Simulation summary

Compound; Space group; Case; Method; Remark; Result
δ-yttrium sulfide; P21/m; (10-2) slab; r²SCAN+rVV10; -; valence band maximum below the vacuum level 6.57 eV
LiGdZn2Ge2; P63/mmc; -; DFT-r2SCAN; -; E_f -0.51 eV atom⁻¹
hexagonal lanthanum oxide; -; -; r²SCAN+U; -; magnetization M 0.00 Bohr magnetons per atom
aluminum monoxycarbide (Al2CO); R-3m; -; AFQMC on cohesion (with the RPA's size correction); -; "auxiliary-field QMC cohesive energy E_coh 5.80 eV atom⁻¹; fraction of the cohesive energy due to electron correlation 32.1 %"
Mg2ZnO3; Immm; -; DFT-r2SCAN; -; magnetization M 0.00 Bohr magnetons per atom
Zr3Te2; I4/mmm; -; r²SCAN+rVV10; -; cell volume per atom 25.6 A^3/atom
Gd3NSe3; Pnma; -; r²SCANh; -; "band gap calculated with the r2SCANh hybrid functional 1.96 eV; r²SCANh direct–fundamental gap difference 0.00 eV"
Mg14ZnMnO16; P4/mmm; -; PBEsol+DMFT at 600 K; -; share of the density of states projected onto magnetic ions at the poorer edge of that gap 0.00 %
Sr3Al3N5; P-1; -; DFT-HSE06; -; calculated direct band gap 3.55 eV
pyrophosphoryl fluoride (P2O3F4); Cmcm; (112) slab; r²SCAN+rVV10; -; surface energy σ 0.14 J/m2
CdI2-type magnesium iodide; -; (0001) slab; r²SCAN+rVV10; -; surface energy σ 0.10 J/m2
La2Fe2Co15; R-3m; -; DFT-r2SCAN; -; magnetization M 1.61 Bohr magnetons per atom
Cu2SnSeS2; Cmc21; -; DFT-HSE06; -; "calculated direct band gap 0.61 eV; calculated electronic band gap E_g with SOC included 0.61 eV"
wolframite-type magnesium molybdate; -; (110) slab; DFT-r2SCAN; -; surface energy σ 0.71 J/m2
HfNb2C2; C2/c; -; r²SCAN+DMFT at 600 K with a fixed double counting; -; magnetic-ion contribution to the states at the poorer edge of the DMFT gap (0 if there is no gap or a wide band sets it) 0.00 %
NaNbO2; P63/mmc; -; DFT-HSE06; -; calculated VBM–CBM gap 2.28 eV
Zr2Ti2C3; C2/m; -; DFT-r2SCAN; -; cell volume per atom 13.4 A^3/atom
BiGeTe3; P-31m; -; r²SCAN+rVV10; -; E_f -0.19 eV atom⁻¹
GdZrF7; P21; -; r²SCAN+rVV10; the magnetic order is undecided; "max. atomic moment 6.84 Bohr magnetons; net magnetization 0.00 T; energy advantage of parallel spin alignment over the best alternative arrangement 0.0 meV per magnetic atom"
L10 MnPd; P4/mmm; -; DFT-r2SCAN; -; "shear modulus μ 73 GPa; Young's modulus (Y) 188 GPa"
InAl(BO3)2; R-3; -; AFQMC on cohesion (against r²SCAN); -; auxiliary-field quantum Monte Carlo correction to the cohesive energy -0.02 eV atom⁻¹
Ag2ZnSiTe4; I-4; -; G0W0@r²SCAN (with r²SCAN's spin-orbit coupling added); -; "calculated direct bandgap E_g,dir (G0W0 with SOC) 1.51 eV; smallest vertical gap minus band gap by single-shot GW including spin-orbit effects 0.00 eV"
indium titanate (In2TiO5); Pnma; -; DFT-r2SCAN; -; bulk modulus K 183 GPa
ScAsTe; Pnma; -; r²SCAN+rVV10; -; bulk modulus K 77 GPa
As2TeSe2; P21/c; -; diffusion Monte Carlo on cohesion (with LDA's fixed nodes, against r²SCAN+rVV10); -; diffusion Monte Carlo correction to the cohesive energy -0.18 eV atom⁻¹
Rh2InTe; P21/c; -; r²SCAN+rVV10; -; bulk modulus K 131 GPa
Ag6Al; C2/m; -; DFT-r2SCAN; -; cell volume per atom 16.9 A^3/atom
MnNi3Ge2; P21/m; double counting: fixed, bands: pbesol, kelvin: 600; PBEsol+DMFT at 600 K with a fixed double counting; -; magnetic-ion contribution to the states at the poorer edge of the DMFT gap (0 if there is no gap or a wide band sets it) 0.00 %
RbNiAs; P4/nmm; -; DFT-r2SCAN; -; "shear modulus μ 6 GPa; Young's modulus (Y) 16 GPa"
CsCl-type SmCd; Pm-3m; -; DFT-r2SCAN; -; E_f -0.38 eV atom⁻¹
CdZnSi2As4; I-4; -; DFT-HSE06; -; "Young's modulus (Y) 103 GPa; shear modulus μ 41 GPa; bulk modulus (K) 72 GPa; A_U 0.54"
CaBe2As2; P-3m1; (10-11) slab; DFT-r2SCAN; -; valence band maximum below the vacuum level 3.87 eV